Computed values

formula & method & remark & migration barrier of the pair of substitutional Ti and a vacancy on Rh sites (along [1-10]) [eV] & migration barrier of the pair of substitutional Ti and a vacancy on Rh sites (along [11-2]) [eV] \\
\hline
Ti GB diffusion in fcc Rh (along the Σ3(111)[1$\bar{1}$0] STGB) & DFT-r2SCAN & this method missed its lab check & 1.82 & 1.82 \\